DFT results

| Formula | Symmetry | Case | Method | Result |
|---|---|---|---|---|
| Ti5Mo | Cmmm | - | PBEsol+DMFT | maximum PM-phase persistent d-shell moment 0.242 μB; maximum short-time (τ = 0) d-shell moment 1.726 μB; quasiparticle mass renormalisation 1.208 |
| BaRh2Sn | R-3m | -1.5% uniaxial strain along [0001] | PBEsol+DMFT | maximum PM-phase persistent d-shell moment 0.083 μB; maximum short-time (τ = 0) d-shell moment 1.102 μB; quasiparticle mass renormalisation 1.153 |
| MnTiTe4 | P-3m1 | 1.5 GPa | PBEsol+DMFT | maximum PM-phase persistent d-shell moment 3.010 μB; maximum short-time (τ = 0) d-shell moment 3.260 μB |
| SnV4N2O | P-6m2 | - | PBEsol+DMFT | maximum PM-phase persistent d-shell moment 0.501 μB; maximum short-time (τ = 0) d-shell moment 1.807 μB; quasiparticle mass renormalisation 1.549 |